Calculated properties

| compound | space group | case | method | remark | result |
|---|---|---|---|---|---|
| an O vacancy with added 2 H near the interface of orthorhombic Hf0.5Zr0.5O2(100) on amorphous Al2O3 | - | 0.7 Å into the amorphous Al2O3 from interface 1 | DFT-HSE06 | one site in one model; the passivant doesn't stay bonded at the defect | net spin polarization N↑ − N↓ in charge state +3 1 Bohr magnetons; Hirshfeld spin on the main spin-bearing atom, Hf, q = +3 0.34 Bohr magnetons |
| boron-doped amorphous silica (4 B per 15 Si, Si30B8O72 supercell) | - | one NH3 molecule, at one cell's bottleneck, in a ring of 7 Si and 7 O atoms, centred 1.85 Å from the nearest atom of the undisturbed glass, closest contact H to O 2.01 Å | PBE0-D3(BJ) on r2SCAN+rVV10 geometries | not checked against measurements; the glass is a bond-switching model; a lower path may be missing | energy barrier for permeation from the gas phase to the highest saddle point on the most favourable path through the glass 0.63 eV; diffusion energy barrier ΔE_diff (top of the easiest pathway through the glass, with the lowest-energy site as zero) 1.69 eV |
| amorphous indium gallium zinc oxide with an atomic ratio of In:Ga:Zn = 1:2:1 | - | O atom (bonded to 2 In and 1 Ga; 2.99 Å from the defect) at an O vacancy holding one H (charge +1; as H on metal; the missing O was bonded to 1 In and 2 Ga; nearest metals Ga at 1.6 Å, Ga at 2.8 Å, In at 2.8 Å, In at 2.9 Å and Zn at 3.2 Å) | HSE06 on r2SCAN geometries | such values missed their lab check; a learned potential made the glass | ¹⁷O QCC (C_Q) 3.54 MHz |
| hexagonal vanadium nitride VN | P-6m2, hexagonal | Ge hopping between interstitial positions | RPBE on r2SCAN geometries | not checked against measurements | 3D migration barrier 1.55 eV; dissolution energy of Ge at the rate-limiting saddle point (reference: bulk germanium) 12.76 eV; true interstitial energy above the ground-state configuration on a host lattice site 0.40 eV; migration barrier for purely interstitial diffusion, without occupying a host lattice site 1.15 eV |
| orthorhombic Si2N2O | Cmc2_1, orthorhombic | Al_Si-Al_Si, charge -1, spin 1/2, about C1 symmetry, nucleus: Al with 1 O at 1.70 Å and 3 N at 1.81 to 1.88 Å, part of the defect, 1.88 Å from the atom with the most spin | PBEsol on HSE06 geometries | - | aluminum-27 nuclear quadrupole coupling eQV_zz/h 7.82 MHz; Voronoi spin population of the atom 0.000 electrons |
| OH-terminated α-cristobalite SiO2(101) with 4.9 OH nm⁻² as single silanols | - | reaction O-H* + BH3 → O-BH2* + H2 (first ligand exchange), 1.63 nm² surface cell | transition-state theory on HSE06-D3(BJ)//r2SCAN+rVV10 with a CCSD(T) cluster correction | r2SCAN+rVV10 missed its lab check on barriers | log10 of the reaction rate per free site (s⁻¹) from the gas phase at 1 Torr and 100 °C -2.7; log10 of the reaction rate per free site (s⁻¹) from the gas phase at 1 Torr and 200 °C -2.0; log10 of the reaction rate per free site (s⁻¹) from the gas phase at 1 Torr and 300 °C -1.5; log10 of the reaction rate per free site (s⁻¹) from the gas phase at 1 Torr and 400 °C -1.1; common logarithm of the rate coefficient in s⁻¹ for reaction from the adsorbed state at T = 100 °C -1.4; common logarithm of the rate coefficient in s⁻¹ for reaction from the adsorbed state at T = 200 °C 1.4 |
| a Si dangling bond (backed by three O) with added S near the interface of SiO2 on Si(110) | - | 4.3 Å into the amorphous SiO2 from interface 2 | DFT-HSE06 | one site in one model; the site was built around H, so may be tight; a lower structure may be missing; not checked against measurements | passivation reaction energy (negative if exothermic) exchanging atoms with orthorhombic S8 (Fermi level at mid-gap of Si) -0.35 eV; energy of passivation by H2S with release of H2 (exothermic if negative), Fermi level at mid-gap of silicon 0.08 eV |
| hafnon (HfSiO4) | - | P_Si-Ti_Hf, charge -1, spin 1, about Cs symmetry, nucleus: Ti with 7 O at 2.13 to 2.46 Å, part of the defect and with the most spin | DFT-HSE06 | not checked against measurements; the sign means little, as η is near 1 | ⁴⁷Ti QCC -49.6 MHz; η_Q 0.90 |